| crystal | space group | system | theory | PBEsol ω_min over optical phonons at Γ and cell-doubling phonons [1/cm] |
|---|---|---|---|---|
| RbAc2CuTeSe3 | Cmcm | element: Rb | GGA-PBEsol | 16 |